Simulation summary

When a surface In atom (bonded to 5 O, and to S of the adsorbate; 1.6 Å below the adsorbate-free surface's top heavy atom) beside reacted EtSH (split into C2H5S (on In) and H (on O)) on surface-hydroxylated bixbyite-structured In2O3(111) bearing 3.4 bridge-bonded OH per nm² (surface concentration Γ = 0.56 nm⁻²) is calculated with r2SCAN on r2SCAN+rVV10 geometries (remark: other products may be lower), the atoms-in-molecules (AIM) charge on In in the ground state is 1.81 e and the final-state partial charge on In from Bader analysis, including the charge of the core hole is 2.19 e.

We ran r2SCAN (VASP) on In on Si's site at the coherent twin boundary on (111) in Si (space group Fd-3m) (charge -1) and found that its QTAIM charge of In in the site adjacent to the fault plane is 0.2 e, its closest indium–silicon contact at the position nearest the plane of the fault is 2.515 Å, its off-center displacement of In at the site closest to the fault plane is 0.01 Å, its net atomic charge of In from Bader analysis, far from the fault is 0.2 e, its smallest indium–silicon separation well away from the fault is 2.511 Å and its off-center displacement of In far from the fault is 0.00 Å.

We ran DFT-r2SCAN on a vacancy of As in CuAu-I ordered InGaAs2 (space group P-4m2) (In and Ga in alternate (001) planes (the real alloy is mostly random), charge +1, atom: In with 3 As at 2.68 to 2.75 Å and 1 In at 3.04 Å, 2.1 Å from the defect) (remark: the vacancy's electrons may be shared out unevenly) and found that its QTAIM atomic charge of In in the ground state is 0.49 e and its change in In Bader charge relative to the perfect crystal is -0.22 e.

We ran r2SCAN+rVV10 on isolated In atom on substrate-free 1T-HfSe2 single layer with a cross-layer Se vacancy pair on nearest-neighbour top and bottom sites (at the relaxed adatom position) and found that its net Bader charge of In is 0.22 e, its Hirshfeld magnetic moment of In is 0.27 Bohr magnetons, its net magnetic moment (spin) is 1 Bohr magnetons and its d_min(In–Hf) is 3.35 Å.

We ran DFT-r2SCAN on an added In atom in a-InGaZnO4 (q = +3 e, averaged over the simulation cells) (remark: a learned potential made the glass) and found that its Bader charge of indium (In) at the beginning of the diffusion hop is 1.93 e, its total magnetic moment in the initial state of migration is 0 Bohr magnetons, its first-neighbor distance of In at the starting point of the migration path is 2.05 Å and its initial-state strain energy of the glass matrix for migration is 4.84 eV.

When an extra In atom in amorphous Al3O3N (charge +1, mean over cells) is calculated with DFT-r2SCAN (remark: a learned potential made the glass), the Bader charge of indium (In) at the beginning of the diffusion hop is 0.74 e, the total magnetic moment in the initial state of migration is 0 Bohr magnetons, the first-neighbor distance of In at the starting point of the migration path is 2.26 Å and the initial-state strain energy of the glass matrix for migration is 2.27 eV.

When phosphorus-site sulfur in ZB InP (charge +1, atom: In with 3 P at 2.54 Å and 1 S at 2.65 Å, 2.6 Å from the defect) is calculated with DFT-r2SCAN, the QTAIM atomic charge of In in the ground state is 0.88 e and the change in In Bader charge relative to the perfect crystal is 0.06 e.

When aluminum-site indium in NiAl (space group No. 221) is calculated with DFT-r2SCAN, the In Bader charge is 0.19 e, the local magnetic moment on In is 0.0 Bohr magnetons, the relaxation volume ΔV_rel is 7.3 Å³, the d_min(In-Ni) is 2.58 Å and the d_min(In-Al) is 2.89 Å.

When single indium adatom on suspended monolayer TiS2 (1T polytype) without defects (at the relaxed adatom position) is calculated with r2SCAN+rVV10, the net Bader charge of In is 0.76 e, the Hirshfeld magnetic moment of In is 0.00 Bohr magnetons, the net magnetic moment (spin) is 0 Bohr magnetons and the d_min(In–S) is 2.83 Å.

When an extra In atom in hydrogenated amorphous silicon carbonitride (SiCN:H) with 39% H (charge +2, mean over cells' lowest sites) is calculated with DFT-r2SCAN (remark: the glass is a bond-switching model; charge or spin leaves the guest in some cells), the net Bader charge of In is 0.97 e and the net magnetic moment (spin) is 1 Bohr magnetons.

When oxygen-site fluorine in InGaZnO4 (space group No. 10) (Ga and Zn ordered in rows, charge +1, on the O site with 1 Zn at 1.98 Å and 3 In at 2.15 to 2.17 Å, atom: In with 5 O at 2.12 to 2.21 Å and 1 F at 2.31 Å, 2.3 Å from the defect) is calculated with DFT-r2SCAN, the QTAIM atomic charge of In in the ground state is 1.95 e and the change in In Bader charge relative to the perfect crystal is 0.01 e.

When an In atom (bonded to Ni of the surface) of reacted InCl3 (split into In (on Ni) and 3 × Cl (on Si)) on NiSi(010) (clean surface, Pnma indexing, b = shortest axis) (surface concentration Γ = 0.89 nm⁻²) is calculated with r2SCAN on r2SCAN+rVV10 geometries (remark: the thin slab distorts; the surface is metastable, as it has a lower form; other products may be lower), the atoms-in-molecules (AIM) charge on In in the ground state is 0.66 e, the final-state partial charge on In from Bader analysis, including the charge of the core hole is 0.80 e and the increase in the adsorbate's Bader electron population with the core hole (an overestimate of the charge transfer) is 0.85.